[HSE06-D3//r²SCAN+rVV10] NH3 on a suspended single layer of MoSe2, molecular adsorption, coverage 0.66 nm⁻² (remark: not checked against measurements): adsorption energy E_ads (negative = exothermic) = -0.20 eV